Formula  Space group  experiment  Theory  ΔHf [eV atom⁻¹]
CaZn2P2  P-3m1  -  OFR2  -0.8
enargite-type copper thiophosphate  -  -  HSEsol  -0.4
KSbSe2  P-1  -  RPBE  -0.7
monoclinic GaTe  C2/m  formation enthalpy = -0.40421 eV/atom (298 K, calorimetry)  MS2  -0.3